DFT results

## YTlSeTe (R3m)
r²SCAN results
lattice parameter along the a axis: 4.292 Å
c: 24.31 Å

## pyrochlore Ca₂Nb₂O₇, C substitutional on O (next to 4 Ca), substituted fraction x = 1/28
r²SCAN results
energy of substitution: 9.18 eV

## Hg₂Al₃GaSe₄Te₄ (C2)
PET-OMAD-S (machine-learned potential) results
cell volume per atom: 28.5 Å3/atom

## HfNbNiSi₂ (010) surface (C2/m), 3.8 Å thick
HSE06 results
workfunction: 4.28 eV

## ZrMnGe₂ (101) surface (P4/nmm), 10.4 Å thick
r²SCAN results
workfunction: 4.69 eV

## TiBrI₂ (Amm2), Sn substitutional on Ti, substituted fraction x = 1/8
r²SCAN+D3(BJ) results
computed widest band gap in the vicinity of the Fermi level: 0.420 eV
computed HOMO-LUMO energy gap ΔEHL: 0.420 eV

## CoPd₂Ni (112̄0) surface (R3m), 4.0 Å thick
r²SCAN results
workfunction: 4.47 eV

## zinc-blende InAs (F-43m), Pt substituting for In, 1 in 16
r²SCAN+D3(BJ) results
energy of substitution: 1.93 eV

## Ta2NbAg6 (R-3m)
r²SCAN results
cell volume per atom: 17.1 Å3/atom

## Ag₄SnSe₅ (I4/m), neutral Se on the Ag site, 40-atom supercell
PBEsol results
density of electronic states g(E) within roughly 0.4 eV on either side of the Fermi level: 0.451 states/eV per atom

## SrNiF₄, slab cut parallel to the (010) plane, around 7 Å in thickness, indices relative to the ordered structure's axes, outermost F exchanged for Cl
HSE06 results
magnetization M: 0.33 μB per atom

## Cd₃SnSe₄ (I4̄2m), Tl substitutional on Sn, substituted fraction x = 1/4
vdW-DF results
remark: doubtful: it includes the strain energy of another functional's geometry
energy of substitution: 0.19 eV

## ThOI2 (R3m)
HSE06+D3(BJ) results
computed widest band gap in the vicinity of the Fermi level: 2.399 eV
computed HOMO-LUMO energy gap ΔEHL: 2.399 eV

## Ti₆ZnTe₂ (101̄0) surface (P6̄2m), 18.3 Å thick
r²SCAN+rVV10+SOC results
workfunction: 3.73 eV

## GaAlSeS (P-3m1)
MACE-MPA-0+D3(BJ) (machine-learned potential) results
bulk modulus K: 37 GPa

## Sr9Al8SnSi18 (P1), middle pair
r²SCAN+SOC results
density of electronic states g(E) within roughly 0.4 eV on either side of the Fermi level: 0.186 states/eV per atom